Calculated properties

compound	symmetry	functional	remark	energy relative to the composition-weighted average of Zn2InPN4 and Cd2InPN4 in their Pmn21 forms [meV atom⁻¹]
ZnCd3In2P2N8	P1, #1	HSE06 hybrid DFT	doubtful: it includes the strain energy of another functional's geometry	12.87
ZnCdInPN4	Pc	HSE06 hybrid DFT	doubtful: it includes the strain energy of another functional's geometry	8.762
Zn3CdIn2P2N8	P1, #1	HISS	doubtful: it includes the strain energy of another functional's geometry	13.20